First-principles data

According to r2SCAN ΔSCF, the silicon-vacancy pair (Si_Al–V_Al) in α-Al2O3 (charge -2, atom: O with 1 Si at 1.76 Å and 2 Al at 1.80 to 1.81 Å, 1.8 Å from the defect) (remark: such values missed their lab check) has an O 1s XPS chemical shift relative to the defect-free host of -0.89 eV, an initial-state contribution to the O 1s core-level shift relative to the perfect crystal of -1.02 eV and a ΔEB(O 1s) due to final-state effects (vs. the pristine host) of 0.13 eV.
According to PBEsol ΔSCF on r2SCAN+rVV10 geometries, an O atom (in C10H12HfLaO3; bonded to H and Hf; accepting an H bond from O) of the adsorbed product of the step Hf-O-H* + LaCp3 → Hf-O-La(C5H5)2* + CpH (earlier: HfCl4 binds at O-H and loses Cl as HCl, then H2O replaces the grafted group's Cl with OH, releasing HCl (three times)) on α-cristobalite SiO2(101) slab with single (Q3) silanols at a coverage of 4.9 nm⁻² (adsorbed at an areal density of 0.61/nm²) (remark: not checked against measurements; the product may have lower forms) has an O 1s core-level shift with respect to O bound to 2 H atoms in gaseous H2O of -2.22 eV.
According to HSE06 ΔSCF on r2SCAN geometries, an O atom (neighbours Zn at 2.01 Å (which has 4 O), Zn at 2.06 Å (4 O), In at 2.21 Å (5 O), In at 2.22 Å (5 O)) in amorphous InGaZnO4 cooled from the melt at 270 K/ps (pristine structure from quench run 8) (remark: not checked against measurements; a learned potential made the glass) has an O 1s core-level shift (CLS) from the mean O binding energy in the pristine film of 0.30 eV.
At the r2SCAN ΔSCF on HSE06 geometries level, an O atom (bonded to 2 Si at 1.62 to 1.64 Å with an angle of 157°; 2.1 Å into the amorphous SiO2 from the Si/SiO2 interface at the channel's lower face) in a stack of aluminum-doped HfO2/SiO2 on (001) silicon (remark: atoms' shifts narrowly missed their lab check; one small model of the interface) shows a ΔEB(O 1s) relative to the average inside the amorphous SiO2 on the upper channel face of 0.12 eV.
According to r2SCAN ΔSCF on r2SCAN+rVV10 geometries, an O atom (in CO2; bonded to C) of reacted CO2 (inserted into a surface Si-Si bond) on Si(100)-(2×1), with one OH and one H on each dimer, and every OH on the same side of the row (coverage 0.85 per nm²) (remark: not checked against measurements; other products may be lower; less sure, as electrons probably drifted into a level that the hole pulls down) has an O 1s BE shift (reference: O attached to C in CO2 vapor) of -5.47 eV and an O 1s core-level shift minus its initial-state part, relative to O bonded to C in gas-phase CO2 of -3.49 eV.
According to r2SCAN ΔSCF, an O atom (bonded to 1 Hf at 1.93 Å, 1 Ti at 2.00 Å and 1 La at 2.18 Å; bonded to the added La; 1.9 Å into the monoclinic HfO2(010) from the electrode's outer plane) at La on Hf's site (2.8 Å into the monoclinic HfO2(010) from the electrode's outer plane) in a stack of TiN(001)/monoclinic HfO2(010)/TiN(001) capacitor (remark: atoms' shifts narrowly missed their lab check; one small model of the interface; the stack has a lower, rebuilt form) has an O 1s core-level shift relative to the same atom in the defect-free structure of -0.70 eV.
According to r2SCAN ΔSCF on r2SCAN+rVV10 geometries, an O atom (bonded to Mo) of intact adsorbed MoO2Cl2 on Ir(111), with a quarter layer of O in fcc hollows (2×2) (coverage 0.98 per nm²) (remark: not checked against measurements; a bond of the surface opens) has an O 1s core-electron binding energy shift (ΔCEBE) relative to O bound to Mo in an isolated MoO2Cl2 molecule once the adsorbate-free substrate's work function is added of -2.97 eV, an O 1s XPS shift due to initial-state effects, relative to Mo-bound O in MoO2Cl2 vapor, after adding the work function of the surface without adsorbate of -0.16 eV and a screening term in ΔEB(O 1s) relative to Mo-bound O in MoO2Cl2(g), with the adsorbate-free work function φ added to the Fermi-referenced EB of -2.81 eV.
At the PBEsol ΔSCF on r2SCAN+rVV10 geometries level, an O atom (in OH; bonded to H, and to 3 Mo of the surface) of reacted H2O (split into OH (on Mo) and H (on Mo)) on adsorbate-free Mo (110) facet (adsorbed at an areal density of 0.89/nm²) (remark: not checked against measurements; other products may be lower) shows an EB(O 1s) + Φ(adsorbate-free surface) − EB(O 1s of O bonded to 2 H in gas-phase H2O) of -2.65 eV.
According to PBEsol ΔSCF on r2SCAN geometries, nitrogen at an interstitial site (N_i) in monoclinic Ga2O3 (charge -1, on the O site with 3 Ga at 1.84 to 1.94 Å, atom: O with 1 N at 1.44 Å and 2 Ga at 1.98 Å, part of the defect) (remark: such values missed their lab check) has an O 1s core-level binding energy shift relative to the average over O sites in the perfect crystal of -0.23 eV.
At the r2SCAN ΔSCF level, an oxygen vacancy (V_O) in tetragonal TiSrO3 (charge +2, on the O site with 2 Ti at 1.96 Å and 4 Sr at 2.76 Å, atom: O with 2 Ti at 1.93 to 2.00 Å and 4 Sr at 2.67 to 2.98 Å, 2.6 Å from the defect) (remark: such values missed their lab check) shows an O 1s binding energy shift with respect to the corresponding site in the pristine bulk of 0.12 eV, an O 1s core-level binding energy shift relative to the average over O sites in the perfect crystal of 0.12 eV, an initial-state component of the oxygen 1s XPS chemical shift, referenced to the same crystallographic site in the defect-free host of 0.14 eV and a ΔEB(O 1s) due to final-state effects (vs. the same site in the pristine host) of -0.02 eV.
According to PBEsol ΔSCF on HSE06 geometries, an O atom (bonded to 3 Al at 1.77 to 1.85 Å; 2.4 Å from the defect's centre; 3.7 Å into the amorphous Al2O3 from the interface) at an O vacancy (charge 0; 3.1 Å into the amorphous Al2O3 from the interface) in a stack of a-ZrO2-coated a-Al2O3 (remark: atoms' shifts narrowly missed their lab check; one small model of the interface; includes a wider rearrangement of the stack) has an O 1s core-level shift relative to the same atom in the defect-free structure of 0.03 eV, an O 1s binding-energy shift excluding final-state screening, vs. the same atom with no defect of 0.22 eV and a contribution of final-state screening to the oxygen 1s XPS shift compared with the same atom without the defect of -0.19 eV.
According to r2SCAN ΔSCF, an O atom (neighbours Ga at 1.81 Å (which has 4 O), Zn at 1.90 Å (4 O), Zn at 1.91 Å (4 O); 3.33 Å from the defect) at an O vacancy holding one H (charge +1; as H on metal; the missing O was bonded to 3 In and 1 Zn; nearest metals In at 1.9 Å, Zn at 2.0 Å, In at 2.5 Å, In at 3.1 Å and Zn at 3.5 Å) in amorphous 4:2:3 indium-gallium-zinc oxide (remark: not checked against measurements; a learned potential made the glass; without the cell's charged background, about 0.2 eV higher per unit of positive charge) has an O 1s core-level shift (CLS) from the mean O binding energy in the pristine film of -0.08 eV.
According to PBEsol ΔSCF on r2SCAN geometries, Ga on Hf's site next to a vacancy of O in HfZrO4 in Pc (polar orthorhombic phase, Hf and Zr in alternate (001) planes, charge +1, on the O site with 2 Hf at 2.04 to 2.14 Å and 1 Zr at 2.17 Å, atom: O with 1 Ga at 1.96 Å, 2 Zr at 2.20 to 2.33 Å and 1 Hf at 2.44 Å, 2.0 Å from the defect) (remark: such values missed their lab check) has an O 1s binding energy shift with respect to the corresponding site in the pristine bulk of 0.19 eV and an O 1s core-level binding energy shift relative to the average over O sites in the perfect crystal of 0.42 eV.
At the PBEsol ΔSCF on HSE06 geometries level, an O atom (bonded to 2 Al at 1.73 to 1.78 Å and 1 Zn at 2.10 Å; 2.6 Å from the defect's centre; 0.2 Å into the amorphous InGaZn4O7 from the interface) at C on O's site with added H (charge -1; 1.6 Å into the amorphous InGaZn4O7 from the interface) in a stack of a-Al2O3-coated a-InGaZn4O7 (remark: atoms' shifts narrowly missed their lab check; one small model of the interface; a lower structure may be missing) shows a ΔEB(O 1s) referenced to the average line position inside the a-InGaZn4O7 layer without the defect of -0.26 eV, an initial-state (IS) core-level shift ΔEIS of O 1s, with the mean binding energy inside the defect-free amorphous InGaZn4O7 taken as zero of -1.22 eV and a final-state contribution to the O 1s core-level shift relative to the mean line inside defect-free amorphous InGaZn4O7 of 0.96 eV.
According to PBEsol ΔSCF on r2SCAN+rVV10 geometries, an O atom (in C9H24HfN3O3; bonded to 2 O, and to Hf of the surface) of the adsorbed product of the step O-Hf(NEtMe)3* + O3 → O-Hf(NEtMe)2(NMeCHMe-OOOH)* (earlier: Hf(NEtMe)4 binds at O-H and loses NEtMe as HNEtMe) on OH-terminated m-HfO2(-111) (terminal OH: 2.3 nm⁻², bridging OH: 2.3 nm⁻²) (adsorbed at an areal density of 0.76/nm²) (remark: not checked against measurements; the product may have lower forms; less sure, as electrons probably drifted into a level that the hole pulls down) has a core-level O 1s binding-energy shift (relative to O bonded to 2 O in gaseous O3) of -6.80 eV.
At the r2SCAN ΔSCF level, an O atom (of a hydroxyl; neighbours In at 2.19 Å (which has 5 O), In at 2.24 Å (7 O), In at 2.28 Å (6 O); H at 1.004 Å; 1.0 Å from the defect) at interstitial H (charge -1; as a hydroxyl; nearest metals In at 2.4 Å, In at 2.5 Å, In at 2.6 Å, In at 2.8 Å and In at 3.1 Å) in glassy In2O3 (remark: a learned potential made the glass; the structure isn't a minimum in HSE06; metals trap two of the electrons, and in HSE06 such forms are almost never as stable as charge +1; includes a lasting rearrangement of the glass; without the cell's charged background, about 0.2 eV higher per unit of positive charge) shows an O 1s core-level shift (CLS) from the mean O binding energy in the pristine film of 1.25 eV.
According to r2SCAN ΔSCF, an O atom (neighbours Ga at 1.89 Å (which has 4 O), Zn at 1.89 Å (3 O), Zn at 2.01 Å (4 O), Zn at 2.06 Å (4 O)) in gallium zinc oxide (amorphous, 1 Ga per 5 Zn) (pristine structure from quench run 2) (remark: not checked against measurements; a learned potential made the glass) has an O 1s core-level shift (CLS) from the mean O binding energy in the pristine film of 0.69 eV.
According to LAK ΔSCF on r2SCAN geometries, an O atom (neighbours Ga at 1.86 Å (which has 4 O), Zn at 2.04 Å (4 O), In at 2.13 Å (4 O), In at 2.46 Å (6 O); 2.4 Å from the defect) at an O vacancy holding one H (charge +1; as H on metal; the missing O was bonded to 1 In, 1 Ga and 2 Zn; nearest metals Zn at 2.0 Å, Zn at 2.0 Å, In at 2.2 Å, Ga at 2.5 Å and Zn at 3.4 Å) in amorphous 1:1:2 indium-gallium-zinc oxide (remark: not checked against measurements; a learned potential made the glass; without the cell's charged background, about 0.2 eV higher per unit of positive charge) has an O 1s core-level shift (CLS) from the mean O binding energy in the pristine film of 0.57 eV.
At the r2SCAN ΔSCF level, an O atom (bonded to 3 Al at 1.76 to 1.87 Å; 2.7 Å from the defect's centre; 3.7 Å into the amorphous Al2O3 from the electrode's outer plane) at an O vacancy (1.2 Å outside the electrode's outer plane) in a stack of metal-insulator-metal stack (amorphous Al2O3, Mo(110) electrodes, O excess of 6.2 atoms/nm²) (remark: atoms' shifts narrowly missed their lab check; one small model of the interface; the stack has a lower, rebuilt form) shows an O 1s core-level shift relative to the same atom in the defect-free structure of 0.02 eV.
According to PBEsol ΔSCF on HSE06 geometries, an O atom (bonded to 2 Al at 1.82 to 1.90 Å and 2 Ga at 2.15 to 2.22 Å; 1.2 Å into the amorphous Al2O3 from the interface) in a stack of β-Ga2O3(-201) capped with amorphous Al2O3 (remark: atoms' shifts narrowly missed their lab check; one small model of the interface; the glass has partly ordered; includes this model's interface dipole) has an EB(O 1s) − mean EB(O 1s, β-Ga2O3 interior) of 0.30 eV, an initial-state part of the O 1s shift (relative to the mean line inside the β-Ga2O3) of -0.07 eV and a final-state (screening) part of the O 1s shift (relative to the mean line inside the β-Ga2O3) of 0.37 eV.
According to HSE06 ΔSCF on r2SCAN+rVV10 geometries, an O atom (in CH3O3S, which has no bond to the surface; bonded to S; accepting an H bond from N; one of 3 alike) of reacted MeSO3H (split into CH3O3S (with no bond to the surface) and H (on N)) on β-Si3N4(0001) with 6.0 NH2 and 6.0 NH per nm² (coverage 0.67 per nm²) (remark: not checked against measurements; other products may be lower) has an O 1s binding energy shift relative to O bonded to S in gas-phase methanesulfonic acid of -3.13 eV.
According to r2SCAN ΔSCF, the O atom (of those within 4 Å) whose 1s level changes most at an O vacancy holding one H (charge +1) in amorphous In-Zn oxide (In:Zn = 1:2) (remark: not checked against measurements; a learned potential made the glass; without the cell's charged background, about 0.2 eV higher per unit of positive charge; some sites include a lasting rearrangement of the glass) has an average O 1s binding energy shift of 6 sites with respect to the O average in the defect-free film of 0.12 eV, an O 1s BE shift vs. the defect-free film's O mean (lowest of 6 sites) of -0.16 eV and an O 1s core-level binding energy shift relative to the O average in the defect-free film (maximum over 6 sites) of 0.40 eV.
At the PBEsol ΔSCF on HSE06 geometries level, an O atom (bonded to 1 Ga at 1.83 Å, 1 Zn at 2.03 Å and 1 In at 2.15 Å; 2.7 Å from the defect's centre; 3.9 Å into the amorphous InGaZnO4 from the interface) at an O vacancy with added H (charge +3; 1.8 Å into the amorphous InGaZnO4 from the interface) in a stack of a-SiO2-coated a-InGaZnO4 (remark: atoms' shifts narrowly missed their lab check; one small model of the interface; includes a wider rearrangement of the stack; atoms move off their sites; the passivant doesn't stay bonded at the defect) shows an O 1s core-level shift relative to the same atom in the defect-free structure of 0.44 eV, an O 1s binding-energy shift excluding final-state screening, vs. the same atom with no defect of 0.52 eV and a contribution of final-state screening to the oxygen 1s XPS shift compared with the same atom without the defect of -0.08 eV.
According to r2SCAN ΔSCF on HSE06 geometries, an O atom (bonded to 3 Hf at 1.97 to 2.17 Å; 2.1 Å from the defect's centre; 2.2 Å into the amorphous HfO2 from the interface) at an O vacancy (charge 0; 4.1 Å into the amorphous HfO2 from the interface) in a stack of a-HfO2-coated a-Al2O3 (remark: atoms' shifts narrowly missed their lab check; one small model of the interface) has a ΔEB(O 1s) referenced to the average line position inside the a-HfO2 layer without the defect of 0.38 eV.